Computed values

We ran AM05 on Pb substituting for P in NaInP (space group C2/m) (1 in 12) (remark: doubtful: it includes the strain energy of another functional's geometry) and found that its substitution energy is 1.42 eV.